DFT results

When CsCeS3 in C2/m is calculated with HSE06, the calculated smallest direct gap is 1.36 eV and the calculated Eg^SOC is 1.20 eV.

We ran r2SCAN+U on RaYCuFeO5 in P4mm and found that its calculated smallest direct gap is 1.59 eV and its calculated Eg^SOC is 1.10 eV.

When Rb2CuRhF6 in Fm-3m is calculated with r2SCAN, the calculated smallest direct gap is 0.97 eV.

We ran HSE06 on Fe2O(CO3)2 in C2/c and found that its calculated smallest direct gap is 4.11 eV.

We ran HSE06 on Pr4SmN5 in I4 (remark: 4f levels left out) and found that its calculated smallest direct gap is 0.70 eV.

We ran r2SCAN on PtSiSb in P2_1/c and found that its calculated smallest direct gap is 0.50 eV and its calculated Eg^SOC is 0.21 eV.

We ran HSE06 on Rb3HgMn2Br9 in P-3m1 and found that its calculated smallest direct gap is 1.95 eV and its calculated Eg^SOC is 1.85 eV.

When NaSr2AcO4 in P2/m is calculated with HSE06, the calculated smallest direct gap is 4.14 eV, the calculated Eg^SOC is 3.95 eV and the calculated smallest same-k valence-to-conduction gap with SOC is 4.09 eV.